Cs6Te2S in #139
functional: r2SCAN+rVV10
density: 3.78 g/cm³
energy above competing phases: 33 meV/atom
cohesive energy: 2.65 eV/atom

LiHg2Ni4AlO8 in P2/m
functional: r2SCAN+U
density: 7.87 g/cm³
energy above competing phases: 78 meV/atom

ReN in #194
functional: r2SCAN meta-GGA
density: 17.06 g/cm³
energy above competing phases: 399 meV/atom
cohesive energy: 5.84 eV/atom
states at Fermi level: 0.43 per eV per atom

NiO2 in #205
functional: r2SCAN+U
density: 5.54 g/cm³

Ca2Mg3CdNiS7 in #1
functional: r2SCAN meta-GGA
density: 3.40 g/cm³
energy above competing phases: 85 meV/atom
cohesive energy: 4.07 eV/atom

Cs12Ag2S5 in #139
functional: r2SCAN meta-GGA
density: 3.85 g/cm³
energy above competing phases: 37 meV/atom
cohesive energy: 2.44 eV/atom

RuTa2O7 in #62
functional: r2SCAN+rVV10
density: 8.31 g/cm³
energy above competing phases: 46 meV/atom
cohesive energy: 6.85 eV/atom

CrTeI in #156
functional: r2SCAN+rVV10
density: 5.75 g/cm³
cohesive energy: 3.11 eV/atom

MgSiO3 in Fddd
functional: r2SCAN meta-GGA
density: 3.56 g/cm³
energy above competing phases: 197 meV/atom
cohesive energy: 5.85 eV/atom
measured: MgSiO3 (phase not stated): density = 3.21 g/cm³ (293 K)

Nd2PdPb in P21/m
functional: r2SCAN meta-GGA
density: 8.83 g/cm³
energy above competing phases: 106 meV/atom
states at Fermi level: 0.90 per eV per atom

spinel Ni3S4
functional: r2SCAN meta-GGA
density: 4.84 g/cm³
energy above competing phases: -23 meV/atom
cohesive energy: 4.17 eV/atom
states at Fermi level: 0.41 per eV per atom
measured: density = 4.77 g/cm³ (cubic, 298 K)

Nb8Fe7IrSb8 in #216
functional: r2SCAN meta-GGA
density: 9.01 g/cm³
energy above competing phases: 22 meV/atom
cohesive energy: 4.93 eV/atom
states at Fermi level: 0.29 per eV per atom

SbSI in #156
functional: optB86b-vdW
density: 5.04 g/cm³
energy above competing phases: 67 meV/atom
measured: SbSI (phase not stated): density = 5250 kg/m³ (273 K)

ZnGeF4 in R-3m
functional: r2SCAN meta-GGA
density: 4.41 g/cm³
energy above competing phases: 99 meV/atom
cohesive energy: 3.80 eV/atom

OsVO4 in I41md
functional: r2SCAN+U
density: 8.16 g/cm³
energy above competing phases: -20 meV/atom

ZrTaN3 in #8
functional: r2SCAN meta-GGA
density: 9.02 g/cm³
energy above competing phases: 47 meV/atom
cohesive energy: 7.08 eV/atom